DFT results

Within PET-OMAD-S (machine-learned potential), Mg2SnGeAs4 in I-4 is found to have a K<sub>0</sub> of 52 GPa.
ZnHf<sub>4</sub>P in I422 was studied in GGA-PBEsol (remark: without LO-TO splitting), where its highest-frequency Γ mode without LO–TO splitting equals 288 1/cm.
InPdCa<sub>2</sub> in P4/mmm was studied in PET-OMat-S (machine-learned potential) (remark: doubtful: it relaxed to a cell whose proportions differ from the given one's by over 8%), where its average volume per atom equals 25.3 A^3/atom.
Within HSE, Ge<sub>2</sub>Si in Imma is found to have a calculated smallest valence-to-conduction band gap at the same k-point of 1.544 eV.
Hg2Cd2Se3Te in Pm (+1.5% biaxial strain in the (100) plane) was studied in DFT-LDA, where its calculated E<sub>gap</sub> equals 0.00 eV.
AgYSSe in Cmm2 (+2.25% uniaxial strain along [010], other dimensions held) was studied in r2SCAN+D3(BJ)-ATM, where its strain energy equals 4.215 meV/atom and its axial stress under uniaxial loading (tensile positive) equals 2.552 GPa.
SnCaC<sub>4</sub>N<sub>4</sub>S<sub>4</sub> in C2 (on the lattice of CaPbC4N4S4) was studied in r²SCAN (remark: without LO-TO splitting), where its highest-frequency Γ mode without LO–TO splitting equals 2127 1/cm.
CaHfF6 in C2/m was studied in r²SCAN, where its average volume per atom equals 19.2 A^3/atom.
NbWGeSi<sub>3</sub> in P4/mmm was studied in vdW-DF-cx, where its formation enthalpy equals -0.38 eV/atom.
Within GGA-PBEsol, PdMg<sub>2</sub>H<sub>4</sub> in I4/mmm is found to have an average DOS within approximately ±0.2 eV of the Fermi level of 0.123 states/eV per atom, a Voigt–Reuss–Hill shear modulus of 42.27 GPa, a VRH Young's modulus of 107.4 GPa, a C11 of 123.8 GPa, a C12 of 75.40 GPa and a C13 of 28.74 GPa.
Within AM05, MgCa<sub>2</sub>N<sub>2</sub> in C2/m (+1% biaxial strain in the (001) plane) is found to have a strain energy of 1.508 meV/atom and a direction-averaged in-plane stress σ<sub>ip</sub> (positive for tension) of 1.467 GPa.
Within GGA-PBEsol, Zn<sub>3</sub>Mg<sub>2</sub>S<sub>5</sub> in I-4m2 is found to have an average volume per atom of 20.5 A^3/atom.
Within HSE, fluorite-type Sn<sub>2</sub>Pt (+2% biaxial strain in the (111) plane) is found to have a lowest zone-center optical phonon frequency (negative if imaginary) of 116.9 1/cm.
Within HSE, La<sub>4</sub>Ba<sub>2</sub>SO<sub>7</sub> in R3m (+4.5% biaxial strain in the (0001) plane, other dimensions held) is found to have an average nearest-neighbor distance ⟨d<sub>NN</sub>⟩ of 2.484 angstrom, a shortest bond length from La to its first coordination sphere of 2.397 angstrom and a longest La bond length in the first coordination shell of 2.745 angstrom.
GaAl<sub>2</sub>InN<sub>2</sub>Sb<sub>2</sub> in Pm was studied in r²SCAN (remark: without LO-TO splitting), where its highest-frequency Γ mode without LO–TO splitting equals 737 1/cm.
InAg<sub>2</sub>Ca in Fm-3m (at 3 GPa) was studied in HSE, where its calculated E<sub>gap</sub> equals 0.00 eV.